{"formula": "Fe2CoPd", "sg": "P4/mmm, No. 123", "case": "(110) surface plane, 5.8 Å film", "xc": "SevenNet-l3i5 (machine-learned potential)", "surface energy γ [J/m2]": 2.67}